| crystal | space group | system | theory | remark | result |
|---|---|---|---|---|---|
| bare Rh(111) | - | ordered monolayer of the carboxylic acid C7H6O2 (R-COOH → RCOO* + ½ H2, R = phenyl), 4.6 molecules per nm², 2 per cell | r²SCAN+rVV10 on rev-vdW-DF2 geometries | not checked against measurements | energy of reaction per attached molecule starting from the unfunctionalised substrate and the gas (negative if downhill) -1.40 eV; WF of the uncoated surface 5.25 eV |
| perovskite SrZrO3 supercell of 8 formula units with 1 Zr replaced by Sc and another 1 by Nb | - | lowest-energy config. found, stress = 0, SG P-1, pseudocubic a ≤ b ≤ c | DFT (PBEsol) | not checked against measurements | a-axis lattice constant 4.067 Å; b 4.073 Å; c lattice parameter 4.075 Å; cell volume per formula unit 67.49 Å³; average inter-octahedral bond angle at the shared anions 156.1 °; largest departure of a unit-cell angle from 90° 0.5 ° |
| amorphous In-Ga-Zn oxide (In:Ga:Zn = 3:1:1) | - | In atom (with a share of the trapped electrons; neighbours O at 2.12, 2.23, 2.25 and 2.28 Å; H at 2.03 Å; nearest metal Ga at 2.76 Å; 1.98 Å from the defect) at an O vacancy with one H 2.8 Å away (charge -1; as H on metal; the missing O was bonded to 3 In and 1 Ga; the metals nearest to the vacant site are Ga at 1.4 Å, In at 2.0 Å, In at 2.5 Å, In at 3.6 Å and Ga at 3.9 Å) | DFT (r2SCAN) | a learned potential made the glass; metals trap two of the electrons, and in HSE06 such forms are almost never as stable as charge +1 | excess s-electron population in the atomic sphere over that of the same atom in the absence of the defect 0.08 |
| perovskite BaTiO3 with 1 Al for Ti and 1 Nb for Ti in 8 formula units | - | lowest arrangement found, stress-free, space group Cm, pseudocubic axes a ≤ b ≤ c, single domain at 0 K and fixed strain | DFT (PBEsol) | the same calculation in r2SCAN+rVV10 missed its lab check; seems to include a switch that may be irreversible; the cell is polar, so this may be a frozen ferroelectric's response | effective dielectric constant along the b axis over a ±1 MV/cm field range 122; field-induced polarization at 1 MV/cm along the b axis, for the stiffer field polarity 5.82 μC/cm2; energy storage density at 1 MV/cm along b, in the stiffer direction 2.74 J/cm³; b-axis polarization induced by a 1 MV/cm field of the softer polarity 15.63 μC/cm2; b-axis energy storage density (ESD) at 1 MV/cm in the softer sense 6.85 J/cm³ |
| Cl at the Σ3 (112)[1-10] symmetric tilt grain boundary in bcc W | - | substituting on the most compressed W site, one solute atom per 0.74 nm² | DFT (r2SCAN) | this method missed its lab check | energy of the segregated solute minus that of the solute on a substitutional site in bulk W -0.32 eV |
| aqueous-phase hydrolysis of the Zr-O linkage by H3O⁺ in the Zr(OH)3-OZr(OH)3 cluster representing ZrO2 | - | 1 further explicit water, etchant at 1 mol/L, hydrolysis | ωB97M-V/SMD//B3LYP-D4 | this method missed its lab check; a structure keeps a stray imaginary mode; includes the metal's uptake of water; the metal may hold too few waters; with so few waters the separated reactants lie too high, so the etchant seems too reactive; forms with a further bridge, which can be much lower, were left out | Eel(reactant complex) − Eel(separated reactants) -147.8 kJ mol⁻¹ |
| amorphous phase of In-Ga-Zn-O with 1:3:6 cation stoichiometry | - | Zn atom (bonded to 4 O; 3.49 Å from the defect) at an O vacancy holding two H (charge +2; as one H on metal and a hydroxyl; the missing O was bonded to 1 Ga and 3 Zn; nearest metals Ga at 1.6 Å, Zn at 2.1 Å, Zn at 2.1 Å, Zn at 2.6 Å and In at 3.4 Å) | HSE06 on r²SCAN geometries | such values missed their lab check; a learned potential made the glass | ⁶⁷Zn quadrupole coupling constant (C_Q) 14.1 MHz |
| amorphous SiO2 with 4.1 OH per nm² | - | band of the Si-O stretch of O bonded to Hf and Si (mixed with the Si-O stretch of OH bonded to Si; the lower in wavenumber of 2 such; one mode per cell) at the reacting site before the step (O)2Hf(NEtMe)2* + H2O → (O)2Hf(NEtMe)(OH)* + HNEtMe (earlier: Hf(NEtMe)4 binds at O-H and loses NEtMe as HNEtMe, then the grafted group loses NEtMe as HNEtMe to another O-H), 1.5 nm² cell | r²SCAN+rVV10 | one small patch, and a learned potential made the glass | mean bond length ⟨r⟩ of the stretching bonds 1.600 Å; Cartesian spring constant between the bonded atoms along the internuclear axis 28.1 eV/Å²; proportion of the band due to the named motion 65 % |
| chlorine on Mo sites in the tetragonal MoSi2(110) / N-terminated WC-type TaN(0001) coincidence interface | - | most open Mo site substituted (one solute per 0.71 nm²), 4:9 commensurate cells, misorientation 0.1°, TaN strains 2.8% and 2.5% | DFT (r2SCAN) | not checked against measurements; an idealized interface, with no sites tried inside the TaN; the solute relaxes over 1 Å off that site | segregation energy E_seg (zero: solute substituting in bulk MoSi2, negative: bound) -4.06 eV |
| 4H-SiC | P63mc | C on Si's site next to Sc on Si's site, 4H polytype, charge 0, spin 1/2, on the hexagonal site of Si and the quasi-cubic site of Si, about Cs symmetry, nucleus: Si with 4 C at 1.84 to 1.88 Å, 1.86 Å from the atom with the most spin, mean of 2 alike | hybrid DFT (HSE06) | the isotropic part lacks core polarization | isotropic HFCC of ²⁹Si 29.2 MHz; anisotropic part b of the silicon-29 hyperfine interaction (where A∥ = a + 2b) 0.69 MHz |
| a-In-Ga-O (cation ratio In:Ga = 1:1) | - | O atom (bonded to 1 In and 2 Ga; 3.78 Å from the defect) at interstitial H (charge +1; as a hydroxyl; nearest metals In at 2.5 Å, Ga at 2.5 Å, Ga at 2.7 Å, Ga at 3.1 Å and Ga at 3.1 Å) | LAK on r²SCAN geometries | such values missed their lab check; a learned potential made the glass; includes a lasting rearrangement of the glass | ¹⁷O quadrupole coupling constant (C_Q) 4.72 MHz |
| orthorhombic antipolar Hf0.25Zr0.75O2 (space group No. 61, Pbca) containing silicon on 6.25% of its cation sites | - | 0 GPa, Zr23Hf7Si2O64 quasirandom supercell, single configuration | r²SCAN+rVV10 | - | ECN(O) 3.2; d_mean(O), bond length 2.094 Å |
| gaseous SrS | - | name: strontium monosulfide | G0W0@ωB97X-D3(BJ)//ωB97X-D3(BJ) | - | binding energy of occupied level 1 counted down from the HOMO, degenerate levels counted once 6.2 eV |
| single Zr atom on freestanding 1T-TiS2 monolayer with one S vacancy in the top S layer | - | adsorption geometry, approach from the underside | r²SCAN+rVV10 | this method missed its lab check; the atom pulls one of the sheet's from its place | vertical displacement from the sheet midplane, upward positive -2.48 Å |
| decomposition of SiH3N(CH3)2* to SiH2N(CH3)2* + H* over silicon-terminated tetragonal MoSi2(112) with preadsorbed molybdenum (19.4 atoms/nm²) | - | 1.24 nm² surface supercell | harmonic transition-state theory on rev-vdW-DF2 | this method missed its lab check on clean surfaces' barriers; the surface itself rearranges; the layer rearranges into a lower form than its reference; an adsorbed state may be short-lived; it may split as it lands; the barrier may be far too high, as the top wasn't joined to the reactant; no saddle, as the path falls straight to the products; may be too fast, as any rise to the separated fragments isn't counted; further bonds break past the saddle | log10 kf(200 °C) in s⁻¹ 9.3; log10 kf(300 °C) in s⁻¹ 10.0; log10 kf(400 °C) in s⁻¹ 10.4 |
| gaseous InEt | - | name: ethylindium | G0W0@ωB97X-D3(BJ)//ωB97X-D3(BJ) | not checked against measurements | binding energy of occupied level 2 counted down from the HOMO, degenerate levels counted once 11.4 eV; binding energy of occupied level 3 counted down from the HOMO, degenerate levels counted once 12.2 eV; binding energy of occupied level 4 counted down from the HOMO, degenerate levels counted once 12.5 eV; binding energy of occupied level 5 counted down from the HOMO, degenerate levels counted once 14.4 eV; binding energy of occupied level 6 counted down from the HOMO, degenerate levels counted once 14.8 eV; binding energy of occupied level 7 counted down from the HOMO, degenerate levels counted once 19.5 eV |
| bilayer of GaSe-type GaInSe2 (Se-Ga-In-Se from the bottom) on GaSe-type GaInSe2 (Se-In-Ga-Se from the bottom) in AbbA BccB stacking | - | stacking listed bottom to top, anions in uppercase | rev-vdW-DF2 | not checked against measurements; sensitive to the choice of valence shells | perpendicular distance between facing atomic planes of neighbouring layers 3.129 Å |
| (2×1)-reconstructed Si(100) carrying one H on every dimer atom | - | etch step (*Si)SiBr3 + Br(g) → *Si• + SiBr4(g) (Br• breaking the last Si-Si back bond; once the site has reacted with 2 HBr), surface unit cell of 1.18 nm² | rev-vdW-DF2//r²SCAN+rVV10 | r2SCAN+rVV10 missed its lab check on barriers; a barrierless path may exist; semilocal DFT tends to lower or remove radicals' barriers; the path was followed in a higher electronic state; without the halogen atom's spin-orbit coupling | energy of the transition state relative to the isolated reactants -0.01 eV |
| anatase TiO2:Sb (I41/amd) with Sb_Ti on 6.25% of Ti sites, 1.8×10²¹ cm⁻³ | - | without spin-orbit coupling, periodic arrangement of neutral dopant atoms, undoped bulk r2SCAN cell dimensions | TASK on r²SCAN geometries | the same calculation in HSE06 missed its lab check; the Fermi level is uncertain | Fermi energy referenced to the VBM 3.669 eV |
| clean (101) surface of anatase TiO2 | - | ligand transfer O* + CCl4 → O-CCl3* + Cl*, which hands Cl to a top Ti atom (originally bonded to 5 O), surface unit cell of 1.55 nm² | HSE06-D3(BJ)//r²SCAN+rVV10 | not checked against measurements; the saddle may be that of another motion | reaction barrier with respect to the adsorbed reactant 1.44 eV; energy of the transition state relative to the isolated reactants 0.77 eV; reverse barrier 2.47 eV; overall barrier height, max(Ej − Ei) for state j after state i 1.44 eV |
| InAl3As4 | P-43m | Pt on In's site, an ordered alloy | hybrid DFT (HSE06) | - | ZPL (h⁺ capture at q = -1) 1.10 eV; E_rel (h⁺ capture at q = -1) 0.26 eV; average vibrational quantum for hole capture by a center of charge -1 25 meV; lower bound on the HR factor for hole capture at charge -1 10.1; classical nonradiative hole-trapping barrier (defect charge -1 before capture) 0.69 eV; luminescence band maximum for radiative capture of a hole by the defect with charge -1 0.84 eV |
| Pt2Si | I4/mmm | free-standing 2.96 nm thick (101) film, 27 atomic layers, both faces Pt-terminated and cut 0.82 Å above the next Si layer, 300 K, current along [010] | PBEsol + non-self-consistent spin-orbit coupling on rescaled r²SCAN geometries | not checked against measurements | ballistic conductance per unit width 14.6 G₀/nm; area-specific ballistic conductance G_bal/A 0.383 ×10¹⁵ S/m²; Sharvin conductance per unit area relative to the bulk value 0.797; electrical conductivity normalized to the bulk value for the same constant relaxation time 0.622 |
| a Ga dangling bond (backed by two Sb and one O) near the interface of Al2O3 on Ga-terminated GaSb(001) | - | 0.2 Å into the GaSb from interface 1, the upper cation-terminated (001) face of GaSb against Al2O3, total charge 0, reaction: Ga• + H2O → Ga-OH + H | HISS | one path at one site in one model; the released atom ends up bonded, not free; more than one step, with one saddle converged; not checked against measurements | apparent activation energy relative to the separated neutral dangling bond and gas-phase H2O 0.75 eV |
| N1 Ti2 | P42/mnm | vacancy-assisted Fe migration, Ti-site species + V_Ti pair, chemical-potential range cut off by elemental precipitation or spontaneous vacancies, stability against other compounds not imposed | DFT (r2SCAN) | this method missed its lab check; diffusion in real samples may be far faster | Ti-rich activation energy for diffusion via equilibrium vacancies 5.86 eV; N-rich activation energy for diffusion via equilibrium vacancies 3.66 eV |
| Al1 P1 | F-43m | interstitial F at the core of the 30° Shockley partial dislocation with P core atoms, Burgers vector 1/6⟨112⟩, line along ⟨110⟩, glide plane (111), core structure: glide set, with its core atoms paired along the line, one defect per 15.5 Å of line | HSE06 on r²SCAN geometries | not checked against measurements | lowest-formation-energy charge state in the dislocation core, EF at midgap -1 e; most stable charge state in the bulk with the Fermi level at mid-gap -1 e; charge transition level ε(+1/-1) in the bulk, relative to the VBM 0.67 eV |
| clean p(2×2)-reconstructed Si0.5Ge0.5(100) surface with asymmetric dimers | - | O atom (in O3Ru; bonded to Ru, and to Si of the surface) of reacted RuO4 (split into ORu (on Ge and Si), 2 × O (on Ge and Si) and O (on Si)), surface coverage 0.82 nm⁻² | HSE06 ΔSCF on r²SCAN+rVV10 geometries | its lab check passed, but had no case like this; one random arrangement of the alloy; other products may be lower | O 1s core-level binding energy (CLBE, from the surface's pre-adsorption vacuum level, aligned to one measured peak) 533.88 eV |
| amorphous In-Ga-Zn oxide (In:Ga:Zn = 2:3:1) | - | O atom (bonded to 1 In and 2 Ga at 1.83 to 2.18 Å) (the higher in coupling of 2 such), defect-free, quenched sample 7 | LAK on r²SCAN geometries | such values missed their lab check; a learned potential made the glass | ¹⁷O quadrupole coupling constant (C_Q) 3.80 MHz |
| interstitial H in amorphous In2O3 (in cells of 150 atoms) | - | two H–In bonds (1.93 Å, 1.97 Å), first O neighbour of H at 2.46 Å, defect in the -1 charge state | DFT (r2SCAN) | a learned potential made the glass; this method's wavenumbers just missed their lab check | ω_max of H (harmonic) 1423 cm⁻¹; q_Bader(H) -0.47 e |
| interstitial hydrogen near the interface between Si2N2O and Si(001) | - | 1.3 Å from interface 2 into the Si, q = +1: bonded to 2 Si, q = -1: bonded to 1 Si | hybrid DFT (HSE06) | one site in one model; this method missed its lab check | effective Hubbard correlation energy U of the defect at charge 0 -0.30 eV |
| dissociation of SiHI3* into SiHI2* and I* on the Si-terminated HfSi(210) surface (lattice parameters b < c < a) | - | - | RPBE//rev-vdW-DF2 | it probably has a faster way to split; further bonds break past the saddle; the top lies below the separated reactants or products | apparent activation barrier, referenced to the gas-phase reactant -0.99 eV |
| Zn2SnO4 (P4122):Ti_Zn 6.25%, 1.5×10²¹ cm⁻³ | - | periodic array of neutral dopants, site beside 6 O, at the undoped r2SCAN lattice, a competing form, moved to the site beside 4 O, site symmetry 2 | DFT (r2SCAN) | not checked against measurements | relative energy with respect to the preferred configuration with site symmetry 2 0.70 eV; interatomic distance from Ti averaged over its first nearest neighbors (1NN) 1.954 Å; shortest Ti nearest-neighbor distance 1.897 Å; maximum Ti–ligand bond length 2.011 Å; shift of Ti away from its nominal lattice site 0.08 Å; magnetic moment per dopant atom 1.01 μB |
| surface reaction HCHO* → CH2* + O* on aluminum-terminated D023-ZrAl3(110) | - | - | optB88-vdW//rev-vdW-DF2 | not checked against measurements | reaction energy relative to isolated adsorbed species, without coadsorbate interactions -2.07 eV |